* gaseous ReO2F2, name: difluorodioxorhenium: binary-encounter-Bethe (BEB) theory on G0W0 levels//ωB97X-D3(BJ) (remark: not checked against measurements) total electron-impact ionization cross section at 100 eV 9.44 Å², total electron-impact ionization cross section at 200 eV 8.46 Å², total electron-impact ionization cross section at 500 eV 5.49 Å², total electron-impact ionization cross section at 1000 eV 3.47 Å²
* gaseous MoO2(OMe)2, name: dimethoxodioxomolybdenum: binary-encounter-Bethe (BEB) theory on G0W0 levels//ωB97X-D3(BJ) (remark: not checked against measurements) total electron-impact ionization cross section at 100 eV 16.8 Å², total electron-impact ionization cross section at 200 eV 14.1 Å², total electron-impact ionization cross section at 500 eV 8.70 Å², total electron-impact ionization cross section at 1000 eV 5.37 Å²
* gaseous C2F3Cl, name: chlorotrifluoroethylene: binary-encounter-Bethe (BEB) theory on G0W0 levels//ωB97X-D3(BJ) (remark: not checked against measurements) total electron-impact ionization cross section at 100 eV 9.68 Å², total electron-impact ionization cross section at 200 eV 8.44 Å², total electron-impact ionization cross section at 500 eV 5.36 Å², total electron-impact ionization cross section at 1000 eV 3.36 Å²
* gaseous GeF2(NH2)2, name: diaminodifluorogermane: binary-encounter-Bethe (BEB) theory on G0W0 levels//ωB97X-D3(BJ) (remark: not checked against measurements) total electron-impact ionization cross section at 100 eV 10.2 Å², total electron-impact ionization cross section at 200 eV 8.70 Å², total electron-impact ionization cross section at 500 eV 5.42 Å², total electron-impact ionization cross section at 1000 eV 3.36 Å²
* gaseous BBr3, name: boron tribromide: binary-encounter-Bethe (BEB) theory on G0W0 levels//ωB97X-D3(BJ) (remark: not checked against measurements) total electron-impact ionization cross section at 100 eV 13.2 Å², total electron-impact ionization cross section at 200 eV 9.85 Å², total electron-impact ionization cross section at 500 eV 5.50 Å², total electron-impact ionization cross section at 1000 eV 3.27 Å²
* gaseous AsHBr2, name: dibromoarsine: binary-encounter-Bethe (BEB) theory on G0W0 levels//ωB97X-D3(BJ) (remark: not checked against measurements) total electron-impact ionization cross section at 100 eV 12.0 Å², total electron-impact ionization cross section at 200 eV 8.82 Å², total electron-impact ionization cross section at 500 eV 4.87 Å², total electron-impact ionization cross section at 1000 eV 2.87 Å²
* gaseous TeO2Cl2, name: dichlorodioxotellurium: binary-encounter-Bethe (BEB) theory on G0W0 levels//ωB97X-D3(BJ) (remark: not checked against measurements) total electron-impact ionization cross section at 100 eV 12.8 Å², total electron-impact ionization cross section at 200 eV 10.4 Å², total electron-impact ionization cross section at 500 eV 6.15 Å², total electron-impact ionization cross section at 1000 eV 3.74 Å²
* gaseous AlCl2(NSi2H6), name: dichloro(disilylamido)aluminium: binary-encounter-Bethe (BEB) theory on G0W0 levels//ωB97X-D3(BJ) (remark: not checked against measurements) total electron-impact ionization cross section at 100 eV 18.6 Å², total electron-impact ionization cross section at 200 eV 14.1 Å², total electron-impact ionization cross section at 500 eV 7.97 Å², total electron-impact ionization cross section at 1000 eV 4.75 Å²
* gaseous BrCl, name: bromine monochloride: binary-encounter-Bethe (BEB) theory on G0W0 levels//ωB97X-D3(BJ) (remark: not checked against measurements) total electron-impact ionization cross section at 100 eV 7.13 Å², total electron-impact ionization cross section at 200 eV 5.40 Å², total electron-impact ionization cross section at 500 eV 3.04 Å², total electron-impact ionization cross section at 1000 eV 1.81 Å²
* gaseous SiF3I, name: trifluoroiodosilane: binary-encounter-Bethe (BEB) theory on G0W0 levels//ωB97X-D3(BJ) (remark: not checked against measurements) total electron-impact ionization cross section at 100 eV 9.98 Å², total electron-impact ionization cross section at 200 eV 8.33 Å², total electron-impact ionization cross section at 500 eV 5.14 Å², total electron-impact ionization cross section at 1000 eV 3.19 Å²
* gaseous InCl3(PH3), name: trichloro(phosphine)indium: binary-encounter-Bethe (BEB) theory on G0W0 levels//ωB97X-D3(BJ) (remark: not checked against measurements) total electron-impact ionization cross section at 100 eV 18.2 Å², total electron-impact ionization cross section at 200 eV 14.2 Å², total electron-impact ionization cross section at 500 eV 8.31 Å², total electron-impact ionization cross section at 1000 eV 5.04 Å²
* gaseous HfF4(NMe3), name: tetrafluoro(trimethylamine)hafnium: binary-encounter-Bethe (BEB) theory on G0W0 levels//ωB97X-D3(BJ) (remark: not checked against measurements) total electron-impact ionization cross section at 100 eV 18.7 Å², total electron-impact ionization cross section at 200 eV 16.2 Å², total electron-impact ionization cross section at 500 eV 10.2 Å², total electron-impact ionization cross section at 1000 eV 6.34 Å²